| compound | system | theory | remark | result |
|---|---|---|---|---|
| a-SiO2 with 4.1 OH/nm² | reaction O-H* + O-MoCl4* → (O)2MoCl3* + HCl (later ligand exchange; following O-H* + MoCl5 → O-MoCl4* + HCl; the grafted Mo is bonded to one O and one OH of the surface), surface supercell of 1.45 nm² | HSE06-D3(BJ)//r2SCAN+rVV10 | r2SCAN+rVV10 missed its lab check on barriers; a higher saddle may lie on the way; one patch of a glass that a learned potential made | forward reaction barrier, E_a,fwd 0.61 eV; barrier for the back reaction of the adsorbed products 0.02 eV; energetic span δE, max(E_j − E_i) with state j after state i, desorption included 0.85 eV |
| otherwise H-covered Si(001)-2×1 | reaction SnCl4(g) → SnCl3* + Cl* (dissociative adsorption) at neighbouring atoms of two dimers in one row (bare Ge and bare Ge), 2.36 nm² cell | r2SCAN+rVV10 | this method missed its lab check on barriers; no saddle was found | activation barrier from the start of the path 0.00 eV |
| H-terminated Si(100)-(2×1), one H per dimer atom | etch step H2O2(g) → H2O (near the surface, with no covalent bond to it) + O (on its neighbour Si and a further Si), with the surface's Si-Si parted (the first reaction of H2O2 near the Si-Si back bond of (*Ge)(*Si)(*SiH)SiH; Ge in place of one of the site's Si neighbours), cell area 1.18 nm² | RPBE//r2SCAN+rVV10 | r2SCAN+rVV10 missed its lab check on barriers; another bond may react more easily | reaction barrier with respect to the adsorbed reactant 0.86 eV; energy of the transition state relative to the isolated reactants 1.00 eV; activation barrier in the reverse direction 4.94 eV; overall energy barrier (largest energy rise from any state to any later state) 1.00 eV |
| β-Si3N4(0001) terminated with 6.0 NH2/nm² and 6.0 NH/nm² | etch step (*N)2(*NH)SiF + CHF3(g) → (*N)2SiF2 + *NH(CHF2) (CHF3 breaking the Si-N back bond (to *NH)), cell area 1.50 nm² | r2SCAN+rVV10 | this method missed its lab check on barriers | reaction barrier with respect to the adsorbed reactant 4.41 eV; energy of the transition state relative to the isolated reactants 4.02 eV; activation barrier in the reverse direction 1.33 eV; overall energy barrier (largest energy rise from any state to any later state) 4.41 eV |
| chlorinated monoclinic HfO2(-111), with 9.2 Cl per nm² | ligand transfer Cl* + Sn(acac)2 → acac* + SnCl(acac), which hands acac to a top Hf atom (originally bonded to 4 O and 3 Cl), 1.31 nm² cell | r2SCAN+rVV10 | this method missed its lab check on barriers; a lower path may exist; includes the strain of a crowded layer; the saddle may be that of another motion | reaction barrier with respect to the adsorbed reactant 1.13 eV; energy of the transition state relative to the isolated reactants 0.43 eV; highest overall barrier between any state and a later state, with the desorption step counted 1.13 eV |
| H-covered 4H-SiC(0001) surface with steps one bilayer high | reaction SiCl2(g) + H* → SiHCl2* (insertion in a surface bond) at a surface C atom at a step's edge, surface supercell of 2.62 nm² | HSE06-D3(BJ)//r2SCAN+rVV10 | not checked against measurements | activation energy with respect to the adsorbed reactant 2.19 eV; apparent activation energy (TS relative to the separated reactants) 1.55 eV; ΔE‡_rev 3.08 eV; overall activation energy, largest rise from any state to a later one 2.19 eV |